Q: What does r²SCAN+rVV10 give for a free-standing (110) film of 8 cation layers cut from polar orthorhombic (Pca21) HfO2 (polar axis c, with 3 H2O taken up on each face per 36 Å² cell) (remark: not checked against measurements)?
A: The ⟨dM–O⟩ for surface μ_3-O is 2.09 Å, the average Bader charge on surface O atoms bonded to 3 cations is -1.31 e, the mean cation–OH bond distance for 1-fold coordinated OH at the surface is 2.09 Å, the mean net Bader charge of OH attached to 1 cation at the surface is -0.69 e, the average M–OH bond length for surface OH coordinated to 2 cations is 2.16 Å and the ⟨q_Bader⟩ of μ_2-OH at the surface is -0.69 e.

Q: What does r²SCAN give for an H atom (neighbours Zn at 1.54 Å (which has 3 O), In at 2.31 Å (6 O); nearest O at 2.47 and 2.55 Å) at an O vacancy holding one H (charge 0; as H on metal; the missing O was bonded to 2 In and 1 Zn; nearest metals In at 1.8 Å, In at 1.9 Å, Zn at 2.2 Å, Zn at 2.5 Å and In at 3.5 Å) in a-InGaZnO4 at a low density of 5.24 g/cm³ (remark: not checked against measurements; a learned potential made the glass; this form is never the stable one in HSE06)?
A: The A_iso(¹H) is 10.2 MHz, the smallest-magnitude eigenvalue of the ¹H hyperfine matrix is 9.3 MHz, the intermediate-magnitude principal value of the ¹H hyperfine tensor is 9.7 MHz and the largest-magnitude eigenvalue of the ¹H hyperfine matrix is 11.5 MHz.

Task: estimate the r²SCAN ΔSCF on r²SCAN+rVV10 geometries result for a Cl atom (in Cl2HSi; bonded to Si, and to Zr of the surface; one of 2 alike) of reacted SiHCl3 (split into Cl2HSi (on O and Zr) and Cl (on Zr)) on bare (-111) surface of monoclinic ZrO2 (surface coverage 0.75 nm⁻²) (remark: not checked against measurements; other products may be lower).
Answer: chemical shift ΔEb of the chlorine 2p3/2 binding energy relative to chlorine bonded to silicon in SiHCl3 vapour -1.06 eV, Cl 2p3/2 CLS in the initial-state approximation, relative to Cl bonded to Si in isolated SiHCl3 molecules 0.26 eV and final-state effect on the Cl 2p3/2 core-electron binding energy shift from Cl bonded to Si in gaseous SiHCl3 -1.32 eV

Task: estimate the r²SCAN result for an O vacancy (charge +1; the missing O was bonded to 1 Ga and 3 Zn; nearest metals Ga at 1.8 Å, Zn at 1.9 Å, Zn at 2.1 Å, Zn at 2.6 Å and Ga at 3.1 Å) in non-crystalline In–Ga–Zn oxide with [In]:[Ga]:[Zn] = 1:3:6 (remark: not checked against measurements; a learned potential made the glass; this form is never the stable one in HSE06).
Answer: overall ESR hyperfine broadening from In, Ga and H nuclei (standard deviation σ) 26.2 mT, rms width of the whole ESR spectrum from In, Ga and H hyperfine coupling with the dominant nucleus omitted 12.2 mT and spin delocalization (participation ratio, fraction of the ~150-atom cell) 0.070

Task: estimate the PBE0-D3(BJ)/SMD//B3LYP-D4 result for peracetic acid-mediated oxidation of the Ge–H bond of GeH2(SiH3)-H (a molecular model of SiGe) in water (oxidation in a single elementary step, 1 molar etchant, 3 more waters included explicitly) (remark: this method missed its lab check; B3LYP-D4 and ωB97M-V disagree, so the saddle may be misplaced; ωB97M-V's barriers for Ge and SiGe are far above those from measured etch rates).
Answer: ΔG‡(25 °C, largest rise from reactants or any earlier minimum) 105.1 kJ mol⁻¹ and common logarithm of the transition-state theory (TST) rate per bond per second in 1 molar etchant at 25 °C -5.6

Q: What does r²SCAN give for an In atom (bonded to 5 O; 3.10 Å from the defect) at an O vacancy holding two H (charge 0; as two H on metals; the missing O was bonded to 1 In, 2 Ga and 1 Zn; nearest metals Ga at 1.8 Å, Ga at 2.1 Å, In at 2.1 Å, Zn at 2.6 Å and Zn at 3.6 Å) in non-crystalline In–Ga–Zn oxide with [In]:[Ga]:[Zn] = 1:2:1 (remark: such values missed their lab check, which had only other elements; a learned potential made the glass)?
A: The quadrupole coupling constant C_Q of ¹¹⁵In is 250 MHz and the asymmetry parameter η of the electric field gradient tensor is 0.50.

Q: What does RPA@PBEsol//r²SCAN+rVV10 give for AlMe3 adsorbed on bare InP(110) (coverage 0.68 × 10¹⁴ cm⁻², molecular state) (remark: not checked against measurements; counts from the monomer, though the vapour can be largely dimers)?
A: The ΔE_ads (negative means binding) is -1.10 eV.

Q: What does r²SCAN+rVV10 give for interstitial Cl in As2Se3 (C2/m)?
A: The QTAIM charge of the Cl atom with the defect in the +1 charge state is -0.36 e and the QTAIM charge of the Cl atom with the defect in the -1 charge state is -0.61 e.

Task: estimate the transition-state theory on r²SCAN-D4//PBE0-D3(BJ) result for the gas-phase reaction AgCp + H2O → Ag(OH) + CpH (remark: not checked against measurements; the saddle lies below the separated products; the barrier from the reactants' complex may be much higher).
Answer: decadic logarithm of the rate per molecule (s⁻¹) at T = 200 °C with 100 Pa of the co-reactant -0.7, decadic logarithm of the rate per molecule (s⁻¹) at T = 300 °C with 100 Pa of the co-reactant 0.7 and decadic logarithm of the rate per molecule (s⁻¹) at T = 400 °C with 100 Pa of the co-reactant 1.6

Task: estimate the RPBE result for Cu2As (P4/nmm) (remark: not checked against measurements).
Answer: electron-phonon mass enhancement parameter λ 0.500, a-axis transport EPC constant 0.556, c-axis transport electron–phonon coupling constant 0.483 and logarithmically averaged phonon energy ħω_log 9.68 meV

Task: estimate the TASK on r²SCAN geometries result for heavily indium-doped 3C-SiC (F-43m) with 1.56% silicon-site substitution (7.6×10²⁰ cm⁻³) (neutral dopants in a periodic supercell, undoped r2SCAN lattice parameters, without SOC) (remark: not checked against measurements; its carriers are neither clearly free nor bound).
Answer: total spin moment per impurity 0.88 μ_B, on-site magnetic moment of indium 0.06 μ_B and magnetic moment on the atoms neighboring In 0.23 μ_B

Q: What does optB88-vdW//rev-vdW-DF2 give for Al(CH3)3 on Al/Ni-terminated NiAl(110) with preadsorbed acac (1.2 nm⁻²) (1.64 nm² cell, acac: acetylacetonate) (remark: the same calculation in rev-vdW-DF2 missed its lab check on clean surfaces)?
A: The binding energy to the surface (negative if bound) is -1.09 eV.

Task: estimate the r²SCAN result for an unsupported 1.06-nm-thick nanosheet with (110) faces, made of IrAl (Pm-3m) (5 layers of atoms, upper face decorated with ordered oxygen adatoms at an areal density of 7.9 nm⁻²) (remark: this method missed its lab check on elements' work functions).
Answer: average work function of the top and bottom surfaces 5.48 eV

Q: What does HSE06 ΔSCF on r²SCAN+rVV10 geometries give for a C atom (in C5HF6O2; bonded to 3 F and C; one of 2 alike) of reacted hexafluoroacetylacetone (enol) (split into C5HF6O2 (on Ti) and H (on O)) on clean anatase-TiO2(101) slab (surface coverage 0.86 nm⁻²) (remark: its lab check passed, but had no case like this; other products may be lower)?
A: The C 1s core ionization energy (relative to the vacuum level of the surface with no adsorbate, calibrated using one experimental peak) is 297.93 eV.

Task: estimate the r²SCAN+rVV10 result for a Cu self-adatom on Cu(111) in the presence of 0.25 ML N (remark: this method missed its lab check on metal adatoms; the added element's arrangement is assumed).
Answer: adsorption energy relative to the free atom (negative = bound) -4.189 eV

Q: What does BEEF-vdW on rescaled rev-vdW-DF2 geometries give for Sc-doped Ru(0001) (one substitutional dopant, site 4.2 Å below the surface) (remark: the same calculation in rev-vdW-DF2 missed its lab check on pure metals)?
A: The reaction energy ΔE for host + Sc(s) → Sc-substituted host + Ru(s) is -0.27 eV.

Task: estimate the r²SCAN result for a Zn atom (neighbours O at 1.91, 1.95 and 2.10 Å; H at 1.61 Å; nearest metal Ga at 2.99 Å; 1.61 Å from the defect) at interstitial H (charge -1; as H on metal; nearest metals Zn at 1.6 Å, In at 2.1 Å, Ga at 2.4 Å, Ga at 3.1 Å and Ga at 3.2 Å) in non-crystalline In–Ga–Zn oxide with [In]:[Ga]:[Zn] = 1:3:2 (remark: such values missed their lab check; a learned potential made the glass; usually not the lowest form at this charge; includes a lasting rearrangement of the glass).
Answer: electric quadrupole interaction constant C_Q(⁶⁷Zn) -22.8 MHz and asymmetry parameter η of the electric field gradient tensor 0.65

Task: estimate the a collision-limit estimate on ωB97M-V//PBE0-D3(BJ) result for the gas-phase reaction AuCl(NCMe) → AuCl + MeCN (NCMe: acetonitrile) (remark: not checked against measurements).
Answer: upper-bound log10 k(p→∞) at 200 °C, with k in s⁻¹ -0.5, upper-bound log10 k(p→∞) at 300 °C, with k in s⁻¹ 2.7 and upper-bound log10 k(p→∞) at 400 °C, with k in s⁻¹ 4.9

Task: estimate the transition-state theory on rev-vdW-DF2//r²SCAN+rVV10 result for the reaction HfCp(NMe2)3 → Hf(C5H5)(NMe2)2* + NMe2* (HfCp(NMe2)3 = (cyclopentadienyl)tris(dimethylamido)hafnium) at a full inhibitor layer of butyl(dimethylamino)dimethylsilane (bound by SiMe2(nBu)(NMe2) → SiC8H20N* + ½ H2; 2.0 per nm²), less one molecule per cell, on W(110) (clean surface) (cell footprint 1.48 nm², gas pressure set to 10 Pa) (remark: not checked against measurements; from a constrained structure, not a true saddle; the top may be a constrained point on the way into the layer; with estimated vibrations).
Answer: log10 of the forward rate constant from the adsorbed state (s⁻¹) at 250 °C 0.7

Q: What does HISS give for an O vacancy with added S near the interface of amorphous HfO2 on amorphous In3GaZn2O8 (0.5 Å into the amorphous In3GaZn2O8 from interface 1) (remark: one site in one model; the same calculation in HSE06 missed its lab check)?
A: The ε(+2/0) − E_VBM, a-In3GaZn2O8 is 1.69 eV.

Q: What does HSE06 give for Ag on Cd's site in wurtzite CdS (P63mc) (remark: less sure for a partly filled d or f shell; a lower state may be missing)?
A: The acceptor ionization energy (−1/0) is 0.57 eV and the Ec − ε(−1/0) is 1.66 eV.
When CdS (P63mc) is measured, the defect level above the valence band is 260 meV (for Ag, acceptor).

Task: estimate the CCSD(T) with measured sublimation enthalpies result for the reaction Rh(Me-amd)(CO)2(g) + 5/2 O3(g) → Rh(s) + CH3NC(CH3)NCH2(g) + 2 CO2(g) + 5/2 O2(g) + 1/2 H2O(g) (Me-amd: N,N'-dimethylacetamidinate).
Answer: ΔH_rxn(298 K) -9.23 eV

Q: What does rev-vdW-DF2 give for gaseous Zr2(thd)2(OiPr)6 (from the crystal with space group P-1, 1 formula unit per primitive cell, an ordered model of a disordered crystal)?
A: The dipole moment is 0.09 D, the smallest harmonic vibrational wavenumber ν̃_min is 7 1/cm, the average Zr–O bond length is 2.109 Å and the mean bridged Zr-Zr distance is 3.507 Å.

Task: estimate the ωB97M(2)//PBE0-D3(BJ) result for gaseous [NiCl2]2 (remark: a ground state's spin is unsure).
Answer: energy of the quintet relative to the singlet 2.3 kJ/mol